BaO$_6$SrTi$_2$ (Fm$\bar{3}$m) by DFT-PBEsol (remark: without LO-TO splitting) => highest optical phonon frequency at Γ 788 cm-1